First-principles data

DFT-PBEsol run on AlCu₂Ca in R3̄m finished: density of electronic states g(E) within roughly 0.2 eV on either side of the Fermi level = 0.441 states/eV per atom, average Fermi velocity = 7.338 10⁵ m/s, Voigt–Reuss–Hill shear modulus = 34.61 GPa, polycrystalline Young's modulus (Hill) = 87.32 GPa, elastic constant C11 = 164.5 GPa, elastic constant C12 = 52.99 GPa
PET-MAD-S 1.6 (machine-learned potential) run on Sr2Mg5Ga3 in Amm2 (remark: doubtful: the cell and its end members may not have kept one structure) finished: formation energy referenced to the I4/mmm phases of SrGa₄ and SrMg₄ = -115.1 meV/atom